DFT results

Co9AuSn2 (P-3m1) by MACE-MPA-0 (machine-learned potential) → E_f 0.2 eV per atom
Pd8 Zr1 (I4/mmm) by DFT (PBEsol) → E_f -0.4 eV per atom